Calculated properties

cubic diamond (carbon), O-O pair (O_{C}–O_{C}), charge -1, spin 1/2, about Cs symmetry, nucleus: C with 4 C at 1.53 to 1.55 Å, 2.35 Å from the atom with the most spin
functional: HSE06
principal ¹³C hyperfine value (smallest in size): 26.5 MHz
principal ¹³C hyperfine value (middle in size): 27.1 MHz
principal ¹³C hyperfine value (largest in size): 35.3 MHz
core-polarization part of the isotropic ¹³C hyperfine coupling: -2.13 MHz

4H-silicon carbide, S-S pair (S_{C}–S_{C}), 4H polytype, charge +1, spin 1/2, on the hexagonal site of C and the quasi-cubic site of C, about Cs symmetry, nucleus: C with 4 Si at 1.88 to 1.89 Å, 3.56 Å from the atom with the most spin, mean of 2 alike
functional: HSE06
principal ¹³C hyperfine value (smallest in size): 25.9 MHz
principal ¹³C hyperfine value (middle in size): 26.0 MHz
principal ¹³C hyperfine value (largest in size): 26.7 MHz
core-polarization part of the isotropic ¹³C hyperfine coupling: 0.71 MHz